Computed values

## spinel Y2CdS4 [Fd-3m]
r2SCAN+rVV10 results
volume: 25.1 Å³/atom

## AlRe2O6 [P21/c]
DFT (r2SCAN) results
formation energy: -2.08 eV/atom

## Ca2Ni3F12 [P1, no. 1]
r2SCAN+U results
magnetic moment: 0.00 μB/atom

## Cu3FeCl6 [R-3, no. 148]
r2SCAN+rVV10 results
formation energy: -0.83 eV/atom

## PbHg2Br2 [Pnma, no. 62]
r2SCAN+rVV10 results
volume: 30.3 Å³/atom

## CrHfN2 [R-3m, no. 166]
DFT (r2SCAN) results
shear modulus: 173 GPa
Young's modulus: 426 GPa

## Sr2MnMoO6 [Fm-3m, no. 225]
DFT-PBEsol results
density: 6.12 g/cm³
states at Fermi level: 0.28 per eV per atom
observed: density = 5.516 g/cm³ ((NH4)3FeF6 type, X-ray density)

## LaNi2GaGe [I4mm, no. 107]
DFT (r2SCAN) results
shear modulus: 28 GPa
Young's modulus: 78 GPa

## LiCo2FeS4 [Pc, no. 7]
DFT (r2SCAN) results
formation energy: -0.71 eV/atom

## K2PdI2Br4 [C2/m, no. 12]
r2SCAN+rVV10 results
volume: 31.8 Å³/atom

## B2 TiRu [Pm-3m]
derived from r2SCAN and from the RPA on formation and cohesion (on PBE's orbitals) results
correction by the RPA to the formation energy: 0.06 eV per atom

## CsSb3O4Cl2 [P1, no. 1]
r2SCANh results
theoretical least direct gap: 4.85 eV
density: 3.77 g/cm³
energy above competing phases: 42 meV/atom

## L21 Pd2TiAl
DFT (r2SCAN) results
bulk modulus: 172 GPa

## Lu2AuO2F3 [R-3m, no. 166]
DFT (r2SCAN) results
formation energy: -3.31 eV/atom

## LiHg2InTe4 [I-42m, no. 121]
r2SCAN+rVV10 results
bulk modulus: 34 GPa

## ScCuGe [P-62m, no. 189]
DFT-PBE results
density: 6.11 g/cm³
energy above competing phases: -72 meV/atom
cohesive energy: 4.45 eV/atom
states at Fermi level: 0.17 per eV per atom